Simulation summary

1. Mg3SnN (Pm-3m, no. 221): r2SCAN, from the optical spectrum conduction-electron plasma energy 4.47 eV
2. LaAl2N3 (Cmc21, no. 36): r²SCAN magnetic moment per atom 0.00 μB/atom